MS-PBEl predicts that intermetallic WCo3Al2 in No. 123 (+1.5% biaxial strain in the (001) plane, other dimensions held) has a DOS within ~0.2 eV of E_F of 0.424 states/eV per atom, a ΔE vs. the undeformed cell of 8.670 meV atom⁻¹ and a mean in-plane normal stress in the tension-positive convention of 7.713 GPa.